DFT-PBE predicts that tetragonal GaAlAs2 [P-4m2] (fixed AlGaP2 cell) has a static relative permittivity of 12.0.

DFT-PBEsol predicts that tetragonal RuWN [P4/nmm] (-1.2% [100] uniaxial strain) has a density of states N(E) averaged over approximately EF ± 0.2 eV of 0.690 states/eV per atom, an E(ε) − E(0) of 2.686 meV per atom and a longitudinal stress in uniaxial tension (+) or compression (−) of -6.470 GPa.

DFT (LDA) predicts that trigonal Cu3NiPt2 [P-3m1] (under biaxial strain of +2% in the (0001) plane) has a density of states N(E) averaged over approximately EF ± 0.2 eV of 0.912 states/eV per atom, a DOS spin polarization near EF of -49.55 % and a largest single-site spin moment (m_max) of 0.713 μB.

DFT-PBE gives cubic In4CdMgO8 [F-43m] (fixed MgCdGa4O8 cell) an electron band mass of 0.26 m_e.